Calculated properties

Calculations on orthorhombic KSrBr3 (Cmcm, No. 63) with DD-PBE0 yield a calculated widest gap near the Fermi level of 7.190 eV and a calculated gap between filled and empty levels of 7.190 eV.
Calculations on the (110) surface of ZrGeO4 (I41/amd) (4.7 Å film) with HSE yield an electron affinity of 3.82 eV.
With HSE, we obtain for rhombohedral BaScB2O6 (R-3, No. 148) a density of states within about 0.4 eV of the Fermi level of 0.334 states/eV per atom.
Calculations on tetragonal Fe3Pd5 (110) (P4/mmm, No. 123) (3.8 Å thick) with HSE (remark: doubtful: it includes the strain energy of another functional's geometry) yield a surface energy of 1.53 J/m².
Calculations on the neutral Fe vacancy (V(Fe)) (site 1 of 3) in hexagonal Fe7B3 (P6_3mc, No. 186) (40-atom host supercell) with HSE yield a density of states within about 0.4 eV of the Fermi level of 0.279 states/eV per atom, a spin polarisation near the Fermi level of -32.42 %, a net spin moment of the cell of 67.99 μB and a largest spin moment on one atom of 2.893 μB.
Calculations on neutral Te on the Se site (Te(Se)) (site 2 of 3) in orthorhombic Cd6Se5Te (Pmm2, No. 25) (supercell size: 24 atoms, reference: pure elements) with r²SCAN yield a formation energy of 0.50 eV.
Calculations on a Mg-on-Te substitution (Mg(Te)) in hexagonal GaTe (P6_3/mmc, No. 194) (substitution level 1/16) with rVV10 yield a substitution energy of 1.75 eV.
Calculations on AlGa4P2As3 (Cm) with mBEEF (remark: doubtful: it includes the strain energy of another functional's geometry) yield an energy of mixing from Al5P2As3 and Ga5P2As3 in the Imm2 structure of -3.105 meV/atom.
With r²SCAN, we obtain for tetragonal CuGa3P2S2 (P-4m2, No. 115) a lattice constant a of 3.803 Å, a lattice constant c of 10.75 Å, a density of 4.259 g/cm³, a mean distance to the nearest neighbour of 2.322 Å and a mean distance from Ga to its 4 nearest neighbours of 2.339 Å.
With r²SCAN, we obtain for triclinic Cd7HgS4Se4 (P1, No. 1) a lattice constant a of 4.256 Å, a lattice constant b of 8.136 Å and a lattice constant c of 13.21 Å.
With GGA-PBEsol, we obtain for trigonal Cs2LiIrBr6 (P-3m1, No. 164) an electron effective mass of 1.08 electron masses.
With BEEF-vdW, we obtain for the neutral As vacancy (V(As)) in trigonal Zr6CoAs2 (P31m, No. 157) (27-atom host supercell) a density of states within about 0.4 eV of the Fermi level of 1.006 states/eV per atom.
With GGA-PBEsol, we obtain for cubic IrCo2Ga (F-43m, No. 216) a lowest optical phonon at the zone centre (negative if imaginary) of 182.1 cm⁻¹.
Calculations on hexagonal NiSn3 (P6_3/m, No. 176) with BLYP yield a density of states within about 0.2 eV of the Fermi level of 0.383 states/eV per atom.
Calculations on the neutral Ca vacancy (V(Ca)) in tetragonal K2Ca2PAs (P4mm, No. 99) (supercell size: 24 atoms, reference: pure elements) with SOGGA (remark: doubtful: it includes the strain energy of another functional's geometry) yield a formation energy of 4.26 eV.
Calculations on a Mg-on-Ti substitution (Mg(Ti)) (site 1 of 3) in trigonal NbTi5C6 (P-3m1, No. 164) (substitution level 1/20) with r2SCAN+D3(BJ) (remark: doubtful: it includes the strain energy of another functional's geometry) yield a substitution energy of 4.41 eV.